Formula	Space group	System	Functional	Result	experiment
Fe6Si	R-3m	Co substituting for Fe (next to 8 Fe), 1 in 24	r2SCAN	unit-cell parameter a 4.020 Å; unit-cell edge length c 17.17 Å; ⟨dNN⟩ (dopant site, 8-fold coordination) 2.446 Å; volumetric strain based on volume per atom -0.216 %	-
tetragonal BaCuAs	I4_1md	sulfur dopant on an arsenic site (SAs), site fraction 1/10	r2SCAN	unit-cell parameter a 4.483 Å; unit-cell edge length c 14.95 Å; ⟨dNN⟩ (dopant site, 3-fold coordination) 2.912 Å; volumetric strain based on volume per atom 0.558 %	-
monoclinic Zn3SSe2	Cc	-	r2SCAN	unit-cell parameter a 6.824 Å; cell parameter along the b axis 11.82 Å; unit-cell edge length c 6.821 Å	-
tetragonal BaAg2GaGe	P4/nmm	-	r2SCAN	unit-cell parameter a 4.602 Å; unit-cell edge length c 10.94 Å; D_calc 7.099 g cm⁻³; mean nearest-neighbor separation 2.848 Å; shortest interatomic distance 2.681 Å	-
tetragonal RbMgH2F	P4/mmm	-	r2SCAN	unit-cell parameter a 4.077 Å; unit-cell edge length c 4.098 Å	-
1T-platinum ditelluride	-	-	PBEsol	unit-cell parameter a 4.045 Å; unit-cell edge length c 5.150 Å	a = 4.01, c = 5.201 Å (CdI2 type)
tetragonal CoCu2	I4/mmm	iron dopant on a copper site (FeCu), 10% Fe doping	PBEsol	unit-cell parameter a 2.474 Å; unit-cell edge length c 10.82 Å; ⟨dNN⟩ (dopant site, 12-fold coordination) 2.502 Å; volumetric strain based on volume per atom 0.006 %	-
chalcopyrite ZnSiP2	I-42d	Ru substituting for Zn, 25% Ru	r2SCAN	unit-cell parameter a 5.400 Å; unit-cell edge length c 10.28 Å; ⟨dNN⟩ (dopant site, 4-fold coordination) 2.271 Å; volumetric strain based on volume per atom -0.992 %	-
orthorhombic CaV2O5	Pmmn	gadolinium dopant on a vanadium site (Gd_V), site fraction 1/8	PBEsol	unit-cell parameter a 3.614 Å; cell parameter along the b axis 11.32 Å; unit-cell edge length c 4.805 Å; mean shortest interatomic distance from the doping site 2.076 Å; volumetric strain based on volume per atom 0.137 %	-
tetragonal strontium hafnate	I4/mcm	rhodium dopant on a hafnium site (RhHf), site fraction 1/6	r2SCAN	unit-cell parameter a 5.691 Å; unit-cell edge length c 8.220 Å; ⟨dNN⟩ (dopant site, 6-fold coordination) 2.000 Å; volumetric strain based on volume per atom -2.029 %	-
TeSe2	R-3m	-	HSE06+D3	unit-cell parameter a 3.912 Å; unit-cell edge length c 37.55 Å; D_calc 5.717 g cm⁻³; mean nearest-neighbor separation 2.791 Å; average layer-to-layer distance 6.258 Å	-
VPtSe3Te	-	sheet	r2SCAN	unit-cell parameter a 3.671 Å; cell parameter along the b axis 6.052 Å; thickness between the outermost atoms 3.298 Å	-